First-principles data

Q: What does PBE give for TiCoZn2 [Fm-3m, no. 225]?
A: The lowest optical phonon frequency at Γ (imaginary shown as negative) is 158.5 1/cm.

Task: estimate the LDA result for zinc-blende GaSb [F-43m] (remark: doubtful: the gap is so narrow that the bands may be crossed or inverted).
Answer: calculated minimum direct energy gap 0.104 eV
Measurements on it find a band gap of 0.73 eV (298 K).

Task: estimate the PBEsol result for calcium titanium oxide (CaTiO3) [R3m, no. 160] (on the lattice of SrTiO3).
Answer: calculated minimum direct energy gap 3.059 eV
Experiment gives unstrained CaTiO3 (orthorhombic perovskite, Pnma) a smallest direct gap of 3.5 eV (Gamma-Gamma, approximate).

Q: What does r2SCAN give for Na2Hf3Cl8 [R3m, no. 160] (on the lattice of Na2Ti3Cl8) (remark: doubtful)?
A: The effective mass of electrons is 1.32 m_0.

Q: What does PBE give for tetragonal zirconium oxysulfide [P4/nmm, no. 129] (-0.75% biaxial strain in the (001) plane)?
A: The lowest optical phonon frequency at Γ (imaginary shown as negative) is 162.8 1/cm.

Q: What does PBE+D3(BJ) give for Ga2PSb [P3m1, no. 156]?
A: The calculated E_gap is 0.00 eV.

Q: What does PBE+D3(BJ) give for zirconium ditelluride (ZrTe2) [P-3m1, no. 164] (+1.5% biaxial strain in the (0001) plane, other dimensions held)?
A: The DOS within ~0.2 eV of E_F is 0.320 states/eV per atom, the average Fermi velocity is 4.927 10⁵ m/s, the strain energy is 3.552 meV atom⁻¹ and the average of the two in-plane principal stresses (tension taken as positive) is 1.299 GPa.

Q: What does r2SCAN give for Cu5Ni [P-6m2]?
A: The DOS within ~0.2 eV of E_F is 0.431 states/eV per atom.

Q: What does MACE-MPA-0 (machine-learned potential) give for Ta3Nb4TiC4 [P3m1, no. 156] (remark: without LO-TO splitting)?
A: The highest Γ-point phonon frequency is 591 1/cm.

Q: What does r2SCAN give for WMo3 [P2/m, no. 10] (+2.4% uniaxial strain along [001])?
A: The DOS within ~0.2 eV of E_F is 0.512 states/eV per atom, the average Fermi velocity is 7.597 10⁵ m/s and the tension-positive uniaxial stress is 7.880 GPa.

Q: What does HSE06 give for zinc-blende InP [F-43m]?
A: The calculated E_gap is 1.22 eV.
In the lab, it shows a band gap of 1.35 eV (cubic (-43m)).

Q: What does PBEsol give for Ta2W3CN4 [Cm, no. 8]?
A: The DOS within ~0.2 eV of E_F is 0.348 states/eV per atom.